Simulation summary

With GGA-PBEsol, we obtain for a silicon substitutional on aluminum (SiAl) in LuAP in Imma (1 in 8) a ΔE_sub of 3.56 eV.